Simulation summary

Si (Fd-3m), Pb on Si's site at the 30° Shockley partial, Burgers vector 1/6⟨112⟩, line along ⟨110⟩, glide plane (111), core structure: glide set, with its core atoms paired along the line, one defect per 15.4 Å of line | dielectric-dependent r2SCAN hybrid on r2SCAN geometries (remark: the same calculation in r2SCAN missed its lab check) | defect–dislocation binding energy for q = 0, positive for attraction 0.42 eV
polar orthorhombic (Pca21) HfO2 with Al on 6.25% of the cation sites and compensating vacancies on 1.56% of the O sites, (111) film at -1% biaxial strain, one quasi-random Hf30Al2O63 cell, uniform polarization reversal through the tetragonal structure | r²SCAN (remark: the same calculation in r2SCAN+rVV10 missed its lab check; the tetragonal structure is distorted; real films switch at far lower fields) | intrinsic coercive field from max. dE/dP along the path, forward switching 11.6 MV/cm | intrinsic E$_{c}$ from the steepest slope of the path (backward) 3.7 MV/cm
amorphous InGaZnO4, O atom (neighbours Ga at 2.07 Å (which has 5 O), In at 2.09 Å (5 O), In at 2.13 Å (6 O), Zn at 2.27 Å (5 O)), defect-free, quenched sample 7, rearranged to a lower form, 1 eV broadening, energy scale calibrated to ZnO's measured peak | LAK with a full core hole on r2SCAN geometries (remark: such values missed their lab check; a learned potential made the glass) | O K-edge onset energy (σ = 0.25 Mb) 531.19 eV | intensity-weighted mean energy of the O K-edge absorption (528–548 eV) 538.30 eV | energy of the 1st of 2 peaks in the oxygen K-edge X-ray absorption spectrum 533.0 eV | photon energy of O K-edge absorption peak 2 of 2 539.0 eV
gas-phase dissociative ionization e⁻ + Hf(NMe2)3(OH) → Hf(NMe2)3⁺ + OH + 2 e⁻ | B2GP-PLYP-D3(BJ)//ωB97X-D3(BJ) (remark: not checked against measurements) | thermochemical threshold at 0 K 10.99 eV
Co(CH$_{2}$CHCH$_{2}$)(CO)$_{3}$ adsorbate on Co(0001) | rev-vdW-DF2 (remark: this method missed its lab check) | adsorption energy E$_{ads}$ (negative = bound) -2.53 eV | formation energy referenced to solid Co and gas-phase CH$_{4}$, H$_{2}$O and H$_{2}$ 6.52 eV
Cr diffusion along the Σ5 (310)[001] symmetric tilt grain boundary in fcc Au | r²SCAN (remark: this method missed its lab check) | excess energy of Cr on a substitutional site over the most favorable Cr configuration there 0.00 eV | relative stability of the Cr_Au–V_Au pair (energy above the most stable Cr state there) 0.21 eV
24-formula-unit anatase TiO$_{2}$ cell containing 2 Ga_Ti and 1 oxygen vacancy (V_O), lowest-energy configuration found, zero stress, space group Pm | r2SCAN+rVV10 (remark: not checked against measurements) | smallest lattice constant 3.748 Å | second-longest lattice constant 3.795 Å | largest lattice constant 9.639 Å | volume per formula unit 34.28 Å³ | maximum displacement from an ideal lattice site 1.52 Å
a free-standing (110) film of 6 cation layers cut from tetragonal (P42/nmc) Hf0.5Zr0.5O2, indexed on a 3.6 × 3.6 × 5.2 Å cell, Hf and Zr in alternate planes, with 1 H2O taken up on each face per 26 Å² cell | HSE06 on r2SCAN+rVV10 geometries (remark: the same calculation in r2SCAN+rVV10 missed its lab check; it may have no barrier to the lower form; only metastable) | surface energy per unit area (mean of both faces, relative to the crystal and free H2O at 0 K) 0.7 J/m^2 | adsorption energy per H$_{2}$O relative to the bare film (negative if favorable) -1.741 eV
2L-ZrSe$_{2}$ (antiparallel, AbC AcB → AbC BaC sliding), compressive normal stress of 8 GPa across the layers, letters run bottom to top, capital letters denote anions | DFT-LDA (remark: not checked against measurements) | lattice parameter fixed to that of the isolated monolayer 3.709 Å | change in the electrostatic potential step (top vacuum minus bottom vacuum) -216.8 mV | 2D ferroelectric polarization (half the magnitude of the out-of-plane dipole change per area on switching) 0.960 pC/m | interlayer sliding barrier 55.51 meV per unit cell | area-normalised energy barrier to interlayer sliding 4.658 meV/Å^2 | ideal interlayer shear strength 1087 MPa
rutile TiO2 with 1 Ca for Ti and 2 Ta for Ti in 8 formula units, lowest arrangement found, stress-free, space group Cm | r2SCAN+rVV10 (remark: not checked against measurements) | proportion of the valence band edge derived from oxygen states 0.99 | Ti character of the CBM 0.88 | Ta character of the CBM 0.07 | O character of the CBM 0.05
cuprite (cuprous oxide), phosphorus replacing copper (PCu) | HSE | distance between P and its nearest neighbor O in the +1 charge state 1.59 Å | P off-site displacement, q = +1 0.83 Å | distance between P and its nearest neighbor O in the -1 charge state 1.55 Å | P off-site displacement, q = -1 0.93 Å | distance between P and its nearest neighbor O in the -2 charge state 1.58 Å | P off-site displacement, q = -2 1.03 Å
SiH$_{3}$ on a C54 TiSi$_{2}$(131) surface terminated by both Si and Ti atoms (indexed with a < b < c) | rev-vdW-DF2 (remark: this method missed its lab check) | E$_{f}$ (vs. SiH$_{4}$(g), H$_{2}$(g)) -1.44 eV
Al$_{2}$Lu (No. 227), Al_Lu–V_Lu defect complex | GGA-PBEsol (remark: not checked against measurements) | E$_{b}$ (> 0 is attractive) for Lu vacancy and Al on Lu's site -0.08 eV
gas-phase reaction AlMe2(NEtMe) → AlHMe2 + MeN=CHMe | r2SCAN-D4//PBE0-D3(BJ) (remark: not checked against measurements) | reaction enthalpy at 298 K 169.2 kJ mol⁻¹
cleavage of the Si-N bond in SiF$_{3}$-NHSiH$_{3}$ (Si3N4 cluster model) by aqueous HF in the presence of HCl, 3 additional explicit water molecules, 1 M preassociated etchant, associative pathway | LC-ωPBE-D3(BJ)/SMD//B3LYP-D4 (remark: this method missed its lab check) | ΔG(TS4) vs. separated reactants (Si-N breaks, H transfer, 25 °C) 19.1 kJ mol⁻¹ | G$_{rel}$ of the product complex (25 °C, reference: infinitely separated reactants) -58.5 kJ mol⁻¹
gas-phase reaction Ag(OEt) → Ag(OH) + C2H4 | CCSD(T)//ωB97M-V (remark: not checked against measurements) | ΔH^‡(298 K), single step 197.2 kJ mol⁻¹
tetragonal barium titanate (No. 99), carbon replacing oxygen (CO), 2c Wyckoff site, 2 Ti neighbors, mean distance 1.99 Å | HSE (remark: the perfect host is probably unstable at 0 K; the host's gap is unsure) | charge-state transition level (4+/2−) referenced to the VBM 2.57 eV | charge-state transition level (4+/2−) under the CBM 0.80 eV
the transition state of the gas-phase insertion TiBr4 + SiCl2 → Ti(SiBrCl2)Br3, singlet path | ωB97X-D3(BJ) | r(Ti–Br) for the bond being broken 2.62 Å | Mayer bond order of the breaking Ti–Br bond 0.62 | Ti-Si distance (forming bond) 2.89 Å | Mayer bond order of the forming Ti-Si bond 0.23 | Si-Br distance (forming bond) 2.46 Å | Mayer bond order of the forming Si-Br bond 0.69
reaction with liquid water that breaks the Zr–N bond in a ZrF$_{3}$-NHZr(OH)$_{3}$ cluster representing the oxidized surface of zirconium nitride, hydrolytic cleavage in neat water with 3 additional explicit waters | B3LYP-D4/C-PCM (remark: this method missed its lab check; the metal has fewer neighbors than in many solids, so may react far more easily than its film; the metal may hold too few waters; ωB97M-V's barriers on metals are below measured ones; forms with a further bridge, which can be much lower, were left out) | rise in G at 25 °C evaluated between the same two points as the ωB97M-V barrier 63.2 kJ mol⁻¹
gaseous HfCl3(acac), name: (acetylacetonato)trichlorohafnium | PBE0-D3(BJ)//ωB97X-D3(BJ) (remark: not checked against measurements) | IE_v 9.53 eV | AIE 9.11 eV | VEA 1.25 eV | electron affinity E(optimized neutral) − E(optimized anion) 1.75 eV | vertical detachment energy of the anion 2.22 eV
amorphous In-Ga-Zn oxide (In:Ga:Zn = 2:2:1), In atom (with a share of the trapped electrons; neighbours O at 2.20, 2.21, 2.24 and 2.25 Å; nearest metal In at 2.85 Å; 3.6 Å from the defect) at interstitial H (charge -1; as a hydroxyl; nearest metals Ga at 2.4 Å, In at 2.6 Å, In at 2.6 Å, In at 2.6 Å and In at 2.9 Å) | HSE06 ΔSCF on r2SCAN geometries (remark: not checked against measurements; a learned potential made the glass; it may ionize in a larger cell; metals trap two of the electrons, and in HSE06 such forms are almost never as stable as charge +1; without the cell's charged background, about 0.2 eV higher per unit of positive charge) | In 3d core-level shift (CLS) from the mean In binding energy in the pristine film -0.61 eV
isolated Mg⁰–Mo⁰ atom pair, lowest potential curve found, separated-atom asymptote set to zero | scalar-relativistic LDA (remark: not checked against measurements) | V(r = 1.8 Å) 4.202 eV | V(r = 2 Å) 1.872 eV | V(r = 2.2 Å) 0.470 eV | V(r = 2.4 Å) -0.320 eV | V(r = 2.6 Å) -0.661 eV | V(r = 2.8 Å) -0.757 eV
reaction of adsorbed AlH₃Cl with adsorbed RuCl₃ to form adsorbed RuHCl₃ and AlH₂Cl on Ru(0001) | RPBE//rev-vdW-DF2 (remark: this method puts whole depositions too far uphill) | reaction energy with each species adsorbed separately -0.14 eV
reaction NiCp2* → Ni(cyclo[CCHCHCHCH])(Cp)* + H* on Ni/Si-terminated NiSi(111) precovered with 1.9 (Cp) per nm², 1.54 nm² surface supercell | RPBE//rev-vdW-DF2 | barrier height from the adsorbed reactant to the transition state 1.21 eV | E$_{TS}$(covered) − E$_{TS}$(clean), both relative to the gas phase 0.63 eV
polar orthorhombic (Pca21) HfO2 with Sc on 6.25% of the cation sites and Nb on 6.25% of the cation sites, stress-free, one quasi-random Hf28Sc2Nb2O64 cell, single domain, axis 1 the long one and 3 along the polarization as counted from fluorite | r2SCAN+rVV10 (remark: not checked against measurements) | elastic stiffness C$_{11}$ 397 GPa | elastic stiffness C$_{22}$ 411 GPa | elastic stiffness C$_{33}$ 401 GPa | elastic stiffness C$_{23}$ 132 GPa | elastic stiffness C$_{13}$ 113 GPa | elastic stiffness C$_{12}$ 151 GPa
FSG (SiOF) with 7 at.% F (modeled as Si$_{36}$F$_{8}$O$_{68}$), one H2O molecule, most stable site in a single supercell, center 2.54 Å from the nearest unperturbed host atom, shortest guest–host distance d(H–F) = 2.00 Å | PBE0-D3(BJ) on r2SCAN+rVV10 geometries (remark: not checked against measurements; the glass is a bond-switching model) | E(host + dissolved gas) − E(host) − E(free gas) -0.42 eV
aqueous equilibrium [ZrCl(OH)(H2O)6]²⁺ + Cl⁻ + H⁺ ⇌ [ZrCl2(H2O)6]²⁺ + H2O | ωB97M-V/SMD//B3LYP-D4 with 12 explicit outer waters plus a DLPNO-CCSD(T) correction found without them (remark: not checked against measurements, and ωB97M-V/SMD's mean absolute error on binding constants is 1.8 log units) | log K value for the reaction at 25 °C -1.5
Cl substituting for Mo at the coincidence interface of tetragonal MoSi2(110) with bcc Ta(110), Γ = 1/1.06 atoms/nm², 3:7 interface supercell, twisted by 24.7°, Ta lattice strained 1.4% and -3.1% | r²SCAN (remark: not checked against measurements; an idealized interface, with no sites tried inside the Ta; a lower, rearranged form isn't counted; the conductor would break within itself first) | free surface segregation energy, bulk MoSi$_{2}$ substitutional site → MoSi$_{2}$ fracture surface (negative when surface-bound) -6.91 eV
initially clean Cu(111) surface with Cl at a coverage of 6.1 × 10¹⁴ cm⁻², recoil ejection of Cl from the surface, individual trajectory of chlorine recoiling perpendicularly outward from the very top of the slab, initial kinetic energy 3.812 eV, 3 Cl–Cu bonds to the surface, 0 K, 0.66 nm² cell | r2SCAN molecular dynamics | maximum force opposing ejection of the Cl atom 1.90 eV/Å | displacement of Cl along the outward surface normal at the maximum restoring force 0.76 Å | exit angle relative to the surface normal as the chlorine breaks free 1 deg | in-plane kinetic energy of Cl on leaving the surface 0.00 eV | kinetic energy of the substrate when Cl clears the surface 0.08 eV | displacement of the most displaced slab atom as the chlorine atom clears the surface 0.15 Å
interfacial oxygen interstitial in coincidence-matched tetragonal WSi$_{2}$(110)/3C-SiC(111) with the SiC slab terminated by Si, one solute per 0.71 nm² of interface, lattice-matched at 4:9 surface cells with a 0.2° twist, mismatch strain of -1.7% and -2.5% taken up by SiC | r²SCAN (remark: not checked against measurements; an idealized interface, with no sites tried inside the SiC; includes a transfer of charge that parted faces wouldn't have) | ΔE$_{FS}$ of an interstitial solute, bulk WSi$_{2}$ site to SiC fracture surface (negative if bound) -5.57 eV
beta-silicon nitride (No. 176), carbon replacing silicon complexed with oxygen replacing nitrogen (CSi–ON), charge -2, C1 symmetry, local vibrational mode: the 2nd highest of 2 found about its light atoms, in a phonon gap | r²SCAN (remark: may lie within the host's longitudinal optical band) | vibration angle of the defect's C atom with respect to the c-axis 33 deg
Mn substituting for Ru at the Σ3 (111)[1-10] symmetric tilt grain boundary in CsCl-type RuAl, 3.24 solute atoms per nm² | PBEsol + Landauer transport (remark: the same calculation in r2SCAN missed its lab check on pure metals' clean boundaries; the functionals differ widely on the added resistance; what a magnetic solute adds depends strongly on the functional; may not be converged) | RA of the spin-up channel alone 2.38 fΩ m² | RA_↓ 4.01 fΩ m²